compound	system	method	remark	result
N at the coincidence interface between Ru(0001) and β-Si$_{3}$N$_{4}$(0001)	solute coverage 1 atom per 1.58 nm², 25:3 coincidence cell, 30° rotation, Si$_{3}$N$_{4}$ strained 2.6% and 2.6%	GGA-PBEsol	the same calculation in r2SCAN missed its lab check; an idealized interface, with no sites tried inside the Si3N4; the fracture surfaces are metastable; includes a transfer of charge that parted faces wouldn't have	Rice-Wang change in work of separation per solute atom, solute on the Si$_{3}$N$_{4}$ fracture surface (negative if embrittling) 1.55 eV
clean monoclinic HfO$_{2}$($\bar{1}$11) surface	one impact of a neutral 50 eV Kr atom, normal incidence, aimed 0.1 Å from the highest Hf atom, on a line passing 1.69 Å from O at the top and 0.10 Å from Hf 0.9 Å below the top, slab at 0 K, depth measured below the host's highest atom, negative above it	r2SCAN molecular dynamics	one trajectory, not a mean	nearest-neighbor distance of the projectile at t = 1.2 fs 4.00 Å; nearest-neighbor distance of the projectile at t = 7.3 fs 3.42 Å; nearest-neighbor distance of the projectile at t = 13.3 fs 2.87 Å; nearest-neighbor distance of the projectile at t = 19.4 fs 2.40 Å; nearest-neighbor distance of the projectile at t = 25.7 fs 1.93 Å; nearest-neighbor distance of the projectile at t = 33.2 fs 1.51 Å